First-principles data

- parallel bilayer of GaSe-type AlS in AbbA BccB stacking, atomic planes listed from the bottom, A/B/C for anions and a/b/c for cations: HSE06 on r2SCAN+rVV10 geometries (remark: not checked against measurements) mean electrostatic potential at the upper layer's atoms minus the lower's 10.6 mV